Q: What does optB86b-vdW give for 6-layer WSe₂ in AbA CaC BcB CaC AbA BcB stacking (stacking notation starts at the bottom, capitals mark anions) (remark: not checked against measurements)?
A: The lattice constant (fixed at the monolayer value) is 3.297 Å, the electrostatic potential of the top vacuum region relative to the bottom one is -50.9 mV and the out-of-plane polarization P_2D (positive upward) is -0.451 pC/m.

Q: What does DFT-LDA give for the bilayer of MoSSe (Se-Mo-S from the bottom) over MoSSe (S-Mo-Se from the bottom) along the sliding path from AbA BcB to AbA CaC (in-plane lattice strained +2% along both axes, site letters run upward, cations lowercase and anions uppercase) (remark: not checked against measurements)?
A: The unit-cell parameter frozen at the single-layer value for the imposed strain is 3.245 Å, the electrostatic potential step change (top − bottom, in vacuum) is 123.5 mV, the 2D switchable OOP polarization (half the absolute change in dipole moment per area) is 0.547 pC/m, the barrier to relative in-plane translation of the layers is 19.78 meV per unit cell, the interlayer sliding barrier per unit area is 2.169 meV Å⁻² and the maximum interfacial shear stress between the sliding layers is 593 MPa.

Task: estimate the GGA-PBEsol result for an AgBiP₂Se₆ monolayer with the CuInP₂S₆ prototype structure (upward dipole, relaxed starting from a polar structure) (remark: not checked against measurements).
Answer: a 6.591 Å, thickness between the outermost atomic planes 3.52 Å, out-of-plane polarization P_2D (positive upward) 1.71 pC/m and electrostatic potential offset of the upper vacuum from the lower vacuum 0.193 V

Task: estimate the rev-vdW-DF2 result for a bilayer of PtSSe (Se-Pt-S from the bottom) on PtSe2 sliding from AbC AbC to AbC BcA stacking (sites lettered from the bottom, anions in capitals, strained to a common lattice) (remark: not checked against measurements).
Answer: a 3.669 Å, electrostatic potential step change (top − bottom, in vacuum) -14.5 mV and 2D switchable OOP polarization (half the absolute change in dipole moment per area) 0.064 pC/m

Q: What does optB86b-vdW give for a 5-layer stack of InSe in AbbA BccB CaaC BccB AbbA stacking (stacking notation starts at the bottom, capitals mark anions) (remark: not checked against measurements)?
A: The lattice constant (fixed at the monolayer value) is 4.022 Å, the electrostatic potential of the top vacuum region relative to the bottom one is 0.0 mV and the out-of-plane polarization P_2D (positive upward) is 0.000 pC/m.

Q: What does DFT-LDA give for a bilayer of GaSe-type In2SSe (S-In-In-Se from the bottom) on InSe sliding from AbbA BaaB to AbbA CbbC stacking (sites lettered from the bottom, anions in capitals, strained to a common lattice) (remark: not checked against measurements)?
A: The a is 3.913 Å, the electrostatic potential step change (top − bottom, in vacuum) is 14.6 mV, the 2D switchable OOP polarization (half the absolute change in dipole moment per area) is 0.065 pC/m, the barrier to slide out of AbbA CbbC stacking is 25.14 meV per unit cell, the sliding barrier per area (out of AbbA CbbC stacking) is 1.896 meV/Å² and the activation energy for interlayer sliding from AbbA BaaB stacking is 18.43 meV per unit cell.